DFT results

crystal & space group & method & computed spin-orbit-corrected G0W0 minimum direct gap [eV] & computed direct QP gap minus fundamental QP gap (G_0W_0, SOC included) [eV] \\
\hline
Sc2Ti2O7 & C2/m, No. 12 & G0W0@r2SCAN & 6.09 & 0.12 \\
RbTlSiS3 & C2/m & G0W0@r2SCAN (with r2SCAN's spin-orbit coupling added) & 4.13 & 0.22 \\
ordered Cd0.5Zn0.5GeP2 & I-4, No. 82 & G0W0@r2SCAN (with r2SCAN's spin-orbit coupling added) & 1.88 & 0.01 \\
ordered CdSn0.5Si0.5As2 & I-4, No. 82 & G0W0@r2SCAN (with r2SCAN's spin-orbit coupling added) & 0.75 & 0.00 \\
BiScO3 & C2/c & G0W0@r2SCAN (with r2SCAN's spin-orbit coupling added) & 4.28 & 0.18 \\
BiGaTe & Pnma, No. 62 & G0W0@r2SCAN (with r2SCAN's spin-orbit coupling added) & 0.63 & 0.01 \\
breyite (CaSiO3) & - & G0W0@r2SCAN & 7.99 & 0.00 \\
HfGeO4 & I41/amd, No. 141 & G0W0@r2SCAN (with r2SCAN's spin-orbit coupling added) & 6.95 & 0.00 \\